Simulation summary

When tetragonal LiFe4As4 [P4mm] is calculated with r²SCAN, the calculated bandgap energy is 0.00 eV.
We ran r2SCAN+U on CuVO3 [C2/m] and found that its net spin moment is 0.00 μ_B/atom.
When orthorhombic La2MnAs2Se [Pmmn] is calculated with r²SCAN, the max. atomic moment is 4.01 μ_B, the saturation magnetisation μ_0M_s is 0.00 T and the E(lowest non-FM order) − E(FM) is -361 meV per magnetic atom.
When AgTaTe3 [Cmcm] is calculated with r²SCAN, the formation energy per atom is -0.25 eV per atom.
We ran PBEsol on trigonal BaCoO2 [P3121] and found that its frontier d-electron bandwidth W is 1.98 eV, its largest transfer integral within the frontier d-band manifold is 0.391 eV and its variation in orbital energy among the frontier d orbitals is 0.51 eV.
When orthorhombic TlSrCl3 [Pnma] is calculated with r2SCAN+rVV10, the net spin moment is 0.00 μ_B/atom.
When monoclinic Mg2VO3 [C2/m] is calculated with r2SCAN+U, the max. atomic moment is 2.19 μ_B, the saturation magnetisation μ_0M_s is 0.00 T and the E(lowest non-FM order) − E(FM) is -197 meV per magnetic atom.
When Fe2AuF3 [I-4m2] is calculated with r2SCAN+U, the formation energy per atom is -1.51 eV per atom.
We ran PBE on cubic ZnIn2S4 [Fd-3m] and found that its formation energy per atom is -0.62 eV per atom.
When Cs2LiYSb2 [P42/nmc] is calculated with r²SCAN, the net spin moment is 0.00 μ_B/atom.
We ran r2SCAN+D4 on C7H12N2Cl2 [Cmcm] and found that its calculated min. direct gap is 3.84 eV.
We ran r²SCAN on tetragonal TiVB4 [I-4m2] and found that its B0 is 283 GPa.
When tetragonal NaLiO [P4/nmm] is calculated with r2SCAN+rVV10, the net spin moment is 0.00 μ_B/atom.
We ran the learned potential PET-MAD, at its own relaxed structure and not DFT's on monoclinic TlPbCuO2 [C2/m] and found that its volume V after geometry optimisation with a machine-learned force field is 22.14 Å3/atom, its MLIP formation energy (MLIP-relaxed structures) is -0.752 eV per atom and its ΔE_MLIP vs. competing phases (all phases MLIP-relaxed) is 103 meV atom⁻¹.
When triclinic KMoSe2 [P-1] is calculated with r²SCAN, the formation energy per atom is -0.80 eV per atom.
We ran PBE on trigonal Ag3O [P-31m] and found that its net spin moment is 0.00 μ_B/atom.
When monoclinic ZnBePN3 [Cc] is calculated with r²SCAN, the atomic volume is 9.0 Å3/atom.
When Ce2MgSn4Bi [I4/mmm] is calculated with r²SCAN, the net spin moment is 0.00 μ_B/atom.
We ran r²SCAN on monoclinic Ba3In2As4 [C2/c] and found that its formation energy per atom is -1.08 eV per atom.
We ran r²SCAN on ScIn [P4/mmm] and found that its max. atomic moment is 0.40 μ_B, its saturation magnetisation μ_0M_s is 0.00 T, its absolute DOS spin polarization at EF is 0.0 % and its E(lowest non-FM order) − E(FM) is -4 meV per magnetic atom.
When rhombohedral Mg6Ni3Cu [R32] is calculated with r²SCAN, the density ρ is 4.11 g/cm³, the ΔE vs. competing phases is 92 meV atom⁻¹, the crystal binding energy relative to isolated atoms is 2.85 eV per atom and the density of states at the Fermi energy is 0.55 per eV per atom.
When orthorhombic LuZrHgGa2 [Cmmm] is calculated with r²SCAN, the modulus of rigidity (G) is 54 GPa and the modulus of elasticity in tension is 138 GPa.
We ran r²SCAN on trigonal YTh2Mg3 [P-3m1] and found that its calculated bandgap energy is 0.00 eV.
We ran PBE on orthorhombic LaGdSc2O6 [Pmc21] and found that its net spin moment is 0.00 μ_B/atom.
When hexagonal V2Mn2AlC3 [P63/mmc] is calculated with PBEsol, the max. atomic moment is 1.10 μ_B, the saturation magnetisation μ_0M_s is 0.00 T, the absolute DOS spin polarization at EF is 0.0 % and the E(lowest non-FM order) − E(FM) is -44 meV per magnetic atom.
We ran r²SCAN on NaSr2OsO6 [P21/c] and found that its density ρ is 6.01 g/cm³, its ΔE vs. competing phases is -41 meV atom⁻¹ and its crystal binding energy relative to isolated atoms is 5.15 eV per atom.
When monoclinic Pb(BF4)2 [C2/m] is calculated with HSE06, the net spin moment is 0.00 μ_B/atom.
When orthorhombic Li2FeH5 [Cmcm] is calculated with PBE, the formation energy per atom is -0.20 eV per atom.
We ran r²SCAN on monoclinic LiMnS2 [C2/m] and found that its density ρ is 3.23 g/cm³, its crystal binding energy relative to isolated atoms is 3.83 eV per atom and its density of states at the Fermi energy is 0.19 per eV per atom.
We ran PBE on CsPO3 [Cmc21] and found that its density ρ is 3.36 g/cm³, its ΔE vs. competing phases is -142 meV atom⁻¹ and its crystal binding energy relative to isolated atoms is 4.96 eV per atom.
We ran PBE on Li2Be5H12 [I-4] and found that its formation energy per atom is -0.12 eV per atom.
We ran vdW-DF3-opt2 on monoclinic BiHgS2Cl [C2/m] and found that its atomic volume is 29.3 Å3/atom.